Simulation summary

At the rev-vdW-DF2 level, a two-dimensional (2D) nanosheet of SnCuO2 (P4mm) (thickness of 2 layers) (remark: doubtful) shows a density of states N(E) averaged over approximately EF ± 0.2 eV of 0.279 states/eV per atom.
According to PBE0@PBE, CdMg2O3 (I4/mmm) has a computed energy gap of 3.36 eV.
At the SevenNet-l3i5 (machine-learned potential) level, a (111)-oriented ZnAu3 surface (Pm-3m) (t_film = 9.3 Å) shows a specific surface energy of 0.63 J m-2.
At the DFT-PBE level, the (311) surface of diamond-cubic Ge (Fd-3m) (7.0 Å film, hydrogen-capped) shows an IP of 4.95 eV.